DFT results

Task: estimate the PBEsol ΔSCF on r²SCAN geometries result for an arsenic–magnesium defect pair (As(Ga)–Mg(Ga)) in gallium(III) arsenide (charge +1, atom: As with 3 Ga at 2.42 to 2.43 Å and 1 Mg at 2.53 Å, 2.5 Å from the defect) (remark: such values missed their lab check; one k-point can split like atoms by about 0.3 eV).
Answer: change in arsenic 3d binding energy from its perfect-crystal value -0.27 eV

Task: estimate the r²SCAN ΔSCF on HSE06 geometries result for an As atom (bonded to 1 As at 2.48 Å, 2 Ga at 2.49 to 2.52 Å and 1 Al at 2.77 Å; 0.0 Å from the defect's centre; 1.0 Å into the GaAs from the interface) at an As dangling bond (backed by two Ga and one Al) (charge +1; 1.0 Å into the GaAs from the interface) in a stack of Al2O3 on As-terminated GaAs(001) (remark: atoms' shifts narrowly missed their lab check; one small model of the interface).
Answer: ΔE_B(As 3d) with respect to the mean E_B inside the GaAs without the defect 0.41 eV

Q: What does r²SCAN ΔSCF on HSE06 geometries give for an As atom (bonded to 1 Ga at 2.48 Å, 1 As at 2.48 Å and 1 In at 2.63 Å; 1.4 Å from the defect's centre; 1.0 Å into the In0.5Ga0.5As from the interface) at an As dangling bond (backed by one As, one Ga and one In) with added F (charge -2; at the interface) in a stack of Al₂O₃ on the As-terminated In₀.₅Ga₀.₅As(001) surface (remark: atoms' shifts narrowly missed their lab check; one small model of the interface; the alloy is an ordered stand-in; the passivant doesn't stay bonded at the defect; the defect has rebonded away from its first site)?
A: The ΔE_B(As 3d) with respect to the mean E_B inside the In₀.₅Ga₀.₅As without the defect is -0.47 eV.

Q: What does r²SCAN ΔSCF give for an arsenic–hydrogen defect pair (As(Te)–Hᵢ) in cadmium telluride (charge 0, atom: As with 1 H at 1.54 Å and 3 Cd at 2.62 Å, part of the defect) (remark: such values missed their lab check)?
A: The As 3d binding energy minus that of arsenic substituting for tellurium in charge state -1 is 1.10 eV, the initial-state term of ΔE_B(As 3d) (reference: As on the Te site, defect charge -1) is 0.84 eV and the final-state contribution to the As 3d core-level shift relative to As on the Te site in charge state -1 is 0.26 eV.

Q: What does r²SCAN ΔSCF give for substitutional tin on the aluminum site (Sn(Al)) in aluminum arsenide (charge +1, atom: As with 3 Al at 2.47 Å and 1 Sn at 2.60 Å, 2.6 Å from the defect) (remark: such values missed their lab check; one k-point can split like atoms by about 0.3 eV)?
A: The change in arsenic 3d binding energy from its perfect-crystal value is 0.64 eV, the As 3d BE shift due to initial-state effects, relative to the perfect lattice is 0.76 eV and the final-state contribution to the As 3d core-level shift relative to the perfect crystal is -0.12 eV.

Q: What does HSE06 ΔSCF on r²SCAN geometries give for a silicon–vacancy defect pair (Si(B)–V(B)) in cubic boron arsenide (charge -2, atom: As with 2 B at 2.08 Å and 1 Si at 2.26 Å, 1.8 Å from the defect) (remark: such values missed their lab check; one k-point can split like atoms by about 0.3 eV)?
A: The change in arsenic 3d binding energy from its perfect-crystal value is -1.80 eV.